Calculated properties

At the GGA-PBEsol level, TlLi2SbBr6 (R-3) shows a bulk modulus K of 15 GPa.
At the GAM level, InSnRbF6 (P1) (remark: doubtful: it includes the strain energy of another functional's geometry) shows a formation enthalpy of -2.61 eV/atom.
According to GGA-PBEsol, Sn4SiGe5 (R3m) (at 2 GPa) has an average DOS within approximately ±0.2 eV of the Fermi level of 0.122 states/eV per atom.
According to r²SCAN, PbCdSnS3 (P3m1) has a theoretical smallest direct gap of 0.632 eV.